DFT results

WSiC2 (R3m, rhombohedral), substitutional B on the Si site, 1 in 7 | GGA-PBEsol | substitutional energy: 1.25 eV
silica (R32, rhombohedral), substitutional Bi on the Si site, 1 in 9 | LAK (remark: doubtful: it includes the strain energy of another functional's geometry) | substitutional energy: 7.68 eV
ordered NiGe0.25Si0.75 (R3, rhombohedral), substitutional Fe on the Ni site (next to 1 Ge, 6 Ni and 6 Si), 1 in 16 | GGA-PBE | substitutional energy: -0.44 eV
Al2YLaO6 (R32, rhombohedral), substitutional Sr on the Y site, 1 in 4 | PET-OMat-S (machine-learned potential) | substitutional energy: 2.31 eV
ZrHfSi2O8 (I-4, tetragonal), substitutional Cl on the O site (site 1 of 2), 1 in 16 | GGA-PBEsol (remark: doubtful) | substitutional energy: 6.23 eV
rock-salt AgCl (Fm-3m), Mn substituting for Ag, 1 in 16 | GGA-PBE (remark: doubtful: it includes the strain energy of another functional's geometry) | substitutional energy: 0.07 eV
B20 cobalt monosilicide, substitutional In on the Si site, 1 in 16 | SevenNet-0 (machine-learned potential) | substitutional energy: 2.25 eV
titanium orthosilicate (C2, monoclinic), substitutional Ta on the Ti site, 1 in 6 | optB88-vdW (remark: doubtful: it includes the strain energy of another functional's geometry) | substitutional energy: 2.22 eV
cubic boron antimonide, substitutional Zn on the B site, 1 in 27 | GGA-PBEsol | substitutional energy: 0.71 eV
SnSi2C3 (Imm2, orthorhombic), substitutional P on the C site (4-fold site), 1 in 15 | LDA (remark: doubtful: it includes the strain energy of another functional's geometry) | substitutional energy: 1.47 eV
SnSi2Ge3 (P3m1), Bi substituting for Sn, 1 in 4 | GGA-PBE (remark: doubtful) | substitutional energy: 0.86 eV
InIr3 (Pm-3m, cubic), substitutional Cd on the In site, 1 in 8 | LAK (remark: doubtful: it includes the strain energy of another functional's geometry) | substitutional energy: 0.96 eV
ordered Ge0.5Si2.5N4 (Pm, monoclinic), substitutional Al on the Si site (site 4 of 5), 1 in 10 | SevenNet-l3i5+D3(BJ) (machine-learned potential) | substitutional energy: 1.52 eV
Al4GaPAs4 (R3m, rhombohedral), substitutional Ge on the As site (site 2 of 4), 1 in 16 | GGA-PBE (remark: doubtful) | substitutional energy: 1.34 eV
D022 titanium trialuminide, substitutional Zr on the Ti site, 1 in 9 | r²SCAN | substitutional energy: -0.08 eV
chalcopyrite copper gallium diselenide, substitutional Ge on the Ga site, 1 in 8 | MACE-MPA-0+D3(BJ) (machine-learned potential) | substitutional energy: 1.32 eV
Al3Cu2Ni (P2/m, monoclinic), substitutional Li on the Ni site, 1 in 4 | GGA-PBE | substitutional energy: 1.17 eV
GeSb2Se2Te2 (R3m, rhombohedral), substitutional Ga on the Ge site, 1 in 4 | SevenNet-l3i5 (machine-learned potential) (remark: doubtful: it includes the strain energy of another functional's geometry) | substitutional energy: -0.12 eV
Ti2N2ClBr (R3m, rhombohedral), substitutional S on the Cl site, 1 in 4 | PBE+D3(BJ) | substitutional energy: 2.17 eV
PtRhW6 (P4/mmm, tetragonal), substitutional Ga on the Pt site, 1 in 4 | GGA-PBEsol | substitutional energy: 0.52 eV
BaTiO3 (Pm), La substituting for Ba, 1 in 6 | PW91 (remark: doubtful: it includes the strain energy of another functional's geometry) | substitutional energy: -0.80 eV
ordered Sn0.5Si0.5C (P3m1, trigonal), substitutional Al on the Sn site (site 1 of 3), 1 in 9 | GGA-PBEsol | substitutional energy: -1.24 eV
Zn4SO3 (P-43m), F substituting for O, 1 in 12 | GGA-PBE (remark: doubtful) | substitutional energy: -0.55 eV
WSSe (P3m1, trigonal), substitutional Cl on the Se site (site 1 of 4), 1 in 12 | LDA (remark: doubtful: it includes the strain energy of another functional's geometry) | substitutional energy: 0.55 eV